First-principles data

formula & system & method & remark & overall barrier (largest rise from any state to a later one, desorption included) [eV] \\
\hline
W(110) with 3.5 Cl/nm² on the terrace & etch step *WOCl2 + *Cl → WOCl3(g) (the W is an adatom, and takes Cl from the terrace), periodic surface cell, 1.13 nm² in area & RPBE//r2SCAN+rVV10 & not checked against measurements; a higher saddle may lie on the way; the open-shell product is less sure & 3.50 \\